DFT results

| Crystal | Space group | Theory | Remark | Result |
|---|---|---|---|---|
| rhombohedral Tb4ZrAl15 | No. 166 | r2SCAN | - | nearest neighbours (Al–Al) 2.74 Å; nearest neighbours (Tb–Al) 2.95 Å; nearest neighbours (Zr–Al) 2.99 Å |
| Ca2PdPtZn | Imm2 | r2SCAN | - | width of hyperbolic range 0.00 eV; mean interband ε2 from 800 to 2500 nm 20 |
| monoclinic Mn2VO4 | No. 8 | r2SCAN+U | - | other spins edge below the valence band top 0.36 eV; other spins edge above the conduction band bottom 1.81 eV |
| tetragonal Mg2Hf2Zr | No. 139 | r2SCAN | - | wavelength (dip in reflectance) 400 nm; reflectance (dip in reflectance) 53 % |
| cubic Pd3Bi2Se2 | No. 199 | r2SCAN | - | reflectance (450 nm) 52 %; reflectance (550 nm) 48 %; reflectance (633 nm) 51 %; reflectance (650 nm) 52 % |
| monoclinic K2Cu3Zn(PO4)3F | No. 11 | r2SCAN | - | hole mass (at 2° from the normal to the bc plane) 4.6 m_e; hole mass (along b) 17 m_e |
| orthorhombic LaPdIn4 | No. 63 | r2SCAN | - | reflectance (450 nm) 58 %; reflectance (550 nm) 62 %; reflectance (633 nm) 65 %; reflectance (650 nm) 65 % |
| orthorhombic Cr2Rh5Ge | No. 55 | r2SCAN | - | formation energy -0.29 eV per atom |
| hexagonal BaNiSbH2 | No. 194 | r2SCAN | - | colour CIELAB (L*) 66; colour CIELAB (a*) 0.00; colour CIELAB (b*) 3; colour CIELAB (C*) 3 |
| tetragonal Pd8Ga | No. 139 | r2SCAN | - | states at the Fermi level per eV per atom of its element (Pd 4d) 1.23; states at the Fermi level per eV per atom of its element (Ga 4s) 0.11; states at the Fermi level per eV per atom of its element (Ga 4p) 0.16 |
| CaPdGe2 | Cmcm | r2SCAN | metallic, and in good metals electrons carry most of the heat | bulk over shear modulus 2.85; longitudinal sound speed 4.42 km/s; transverse sound speed 2.16 km/s; mean sound speed 2.43 km/s; Debye temperature 265 K; minimum lattice thermal conductivity 0.66 W/(m K) |
| monoclinic Sr4CeHfO8 | No. 10 | r2SCAN | - | distance to the next valence band 0.09 eV |